## tetragonal Zn₂WTi₃ (P4/mmm), Hg substituting for Zn (HgZn), 1 in 8
vdW-DF2 results
remark: doubtful: it includes the strain energy of another functional's geometry
substitution energy: 0.2 eV

## monoclinic SrBaS₁₂ (C2)
TPSS results
remark: doubtful: it includes the strain energy of another functional's geometry
energy of mixing from BaS6 and SrS6 in the C2/c structure: -0.291 meV/atom

## rhombohedral Ga₂In₅P₇ (R3m)
LDA results
calculated widest gap near the Fermi level: 0.349 eV
calculated gap between filled and empty levels: 0.349 eV

## Nb2VMo (Fm-3m), (110) surface, 11.2 Å film
r2SCAN results
density of states within about 0.2 eV of the Fermi level: 1.177 states/eV per atom

## monoclinic Ga₃In₂AsSb₄ (Cm), neutral antisite Sb on the Ga sublattice (SbGa) (site 2 of 3), 30-atom cell
HSE06 results
remark: doubtful
net spin moment of the cell: 0.500 μB
largest spin moment on one atom: 0.041 μB

## hexagonal Sc₄MgC₂S (P6̄m2), neutral antisite S on the C sublattice (SC), 32-atom cell
HSE06 results
density of states within about 0.4 eV of the Fermi level: 0.390 states/eV per atom

## monoclinic La₄N₂SSe₂(010) (C2/m), 4.0 Å film
r2SCAN results
electron affinity: 1.8 eV

## hexagonal Cu₂Au₇ (P6̄2m)
HSE06 results
calculated band gap: 0.0 eV

## orthorhombic Cu₄BaSe₃ (Cmcm), Cl substituting for Se (ClSe) (6-fold site), 1 in 12
r2SCAN+SOC results
remark: doubtful: it includes the strain energy of another functional's geometry
substitution energy: 0.3 eV

## C14 Laves phase ScTc2 (P63/mmc), (10-10) surface, 4.5 Å film
PET-OMAD-S (machine-learned potential) results
surface energy: 2.4 J/m2

## Al2BAs3, (010) film, about 11 Å thick (on the ordered crystal's own axes), with P for the outermost As
mBEEF results
calculated smallest direct gap: 1.371 eV

## orthorhombic Hf₂N₂Se (Immm)
PBEsol results
bulk modulus: 134 GPa

## monoclinic Ta₂PdTe₆ (C2/m)
r2SCAN+rVV10 results
volume: 28 Å³/atom

## HfZrO2 (P321)
PBEsol results
volume: 12 Å³/atom

## monoclinic NbTaTi₂O₈ (Cm), Cl substituting for O (ClO) (site 1 of 8), 1 in 32
PBEsol results
density of states within about 0.4 eV of the Fermi level: 0.438 states/eV per atom

## rhombohedral InAu₃Sc₄ (R3̄m)
PET-MAD-S 1.6 (machine-learned potential) results
bulk modulus: 96 GPa